Within HSE, a B interstitial defect in monoclinic HfO2 in P21/c (net spin 0 μB at charge -1 and 1 μB at charge -2) (remark: one charge is never the lowest (negative U)) is found to have a mass-weighted displacement ΔQ between the charge states (-1/-2) of 3.47 amu^½ Å and a largest displacement of an atom between the charge states (-1/-2) of 0.40 Å.

Within r²SCAN-D4/SMD//B3LYP-D4 with 12 explicit outer waters, aqueous-phase ligand substitution ([VO2(OH)2]⁻ + Cl⁻ + H⁺ ⇄ [VO2Cl(OH)]⁻ + H2O) (remark: not checked against measurements, and ωB97M-V/SMD's mean absolute error on binding constants is 1.8 log units) is found to have a log10 of the equilibrium constant at 25 °C of -1.1.

the reaction intermediate for In–Sb bond cleavage by OH⁻ in the InSb cluster model In(OH)2(H2O)-SbH2 in aqueous solution (3 further explicit waters, etchant at 1 mol/L, hydrolysis; at this point: with the bond broken and no new group other than water on the metal) was studied in ωB97M-V/SMD//B3LYP-D4, where its In-Sb Wiberg bond order (bond to the leaving group) equals 0.06, its intrinsic atomic orbital charge on the central In equals 1.56 e and its intrinsic atomic orbital charge on the leaving Sb equals -0.51 e.

Within harmonic transition-state theory on RPBE//rev-vdW-DF2, H loss from cyclic C(CHCH3)CHCHCHCH* to cyclic C(CCH3)CHCHCHCH* and adsorbed H on Si-terminated CoSi2(111) is found to have a log10 of the forward rate constant in s⁻¹ (200 °C) of 5.7, a log10 of the forward rate constant in s⁻¹ (300 °C) of 7.0, a log10 of the forward rate constant in s⁻¹ (400 °C) of 7.9, a log10 of the backward rate constant in s⁻¹ (300 °C, per site at unit coverages) of 9.7 and a log10 of the reaction probability per collision from the gas (300 °C) of -10.3.

Within r²SCAN+rVV10, a Si atom (in SiH2; bonded to 2 H, and to O and Ir of the surface) of reacted SiH4 (split into SiH2 (on Ir and O) and 2 × H (on Ir)) on (2×2) phase of fcc-site O on Ir(111) at 1/4 ML coverage (coverage 0.98 per nm²) (remark: other products may be lower) is found to have a bond length Si-H of 1.48 Å, a bond length Si-O (to the surface) of 1.68 Å, a bond length Si-Ir (to the surface) of 2.38 Å and a height above the adsorbate-free surface's top heavy atom of 1.0 Å.

A surface O atom (bonded to 2 W; 2.2 Å below the surface's top heavy atom; one of 8 alike) of clean monoclinic WO3(001) slab was studied in PBEsol ΔSCF on r²SCAN+rVV10 geometries (remark: its lab check passed, but had no case like this), where its core-level O 1s binding energy (from the vacuum level, calibrated to one measured line) equals 537.09 eV and its core-level O 1s binding-energy shift (relative to the substrate's own line) equals 0.11 eV.

Within PBE0-D3(BJ)//ωB97X-D3(BJ), the gas-phase dissociative ionization e⁻ + SiMe(OH)3 → SiMe(OH)2 + OH⁺ + 2 e⁻ (remark: not checked against measurements) is found to have a thermochemical threshold energy at 0 K of 18.52 eV.

regular aluminum-oxygen bond near the interface of amorphous Al2O3 on amorphous InGaZnO4 (0.3 Å into the amorphous InGaZnO4 from interface 1, total charge 0, reaction: among the atoms of Al-O + HF, a step that breaks In-O, In-O, In-O, In-O, In-O, O-Al and O-H and forms In-F, In-O, In-O, In-O, In-O, O-Al and O-H) was studied in r²SCAN (remark: one path at one site in one model; a more direct path may be much lower; may include a change elsewhere in the stack; not checked against measurements), where its forward barrier equals 1.80 eV and its reverse barrier equals 1.57 eV.

Within HSE06 on r²SCAN geometries, the intrinsic stacking fault on (111) in BAs in F-43m (under 2% tensile biaxial strain in the plane, repeated every 47 Å) (remark: not checked against measurements) is found to have a calculated band gap without the fault of 1.750 eV.

Within r²SCAN+rVV10//rev-vdW-DF2, the dissociation of adsorbed N2H4 into 2 adsorbed NH2 on Rh(111) with 7.9 preadsorbed NH per nm² (1.01 nm² cell) (remark: not checked against measurements; the layer rearranges into a higher form than its reference, and a lower one may exist; the slab's lower magnetic state isn't used) is found to have a reaction energy (each species adsorbed separately) of -0.46 eV.

Within GGA-PBEsol, a Sb monomer on Mo(110) (remark: not checked against measurements) is found to have an adsorption energy from the free atom (negative if bound) of -5.029 eV.

the gas-phase dissociative electron attachment e⁻ + SiMe2 → SiMe⁻ + CH3 was studied in B2GP-PLYP-D3(BJ)//ωB97X-D3(BJ) (remark: not checked against measurements), where its thermochemical threshold energy at 0 K equals 2.31 eV.